| Compound | Method | Si-H distance (new bond in the first product) [Å] | Si-H Mayer bond order (new bond in the first product) | Hirshfeld charge on the Si in the first product [e] | B-O distance (new bond in the second product) [Å] | B-O Mayer bond order (new bond in the second product) | Hirshfeld charge on the B in the second product [e] |
|---|---|---|---|---|---|---|---|
| the gas-phase ligand exchange Si(OCH3)4 + BH3 → SiH(OCH3)3 + BH2OCH3 | ωB97X-D3(BJ) | 1.48 | 0.97 | 0.50 | 1.34 | 1.38 | 0.19 |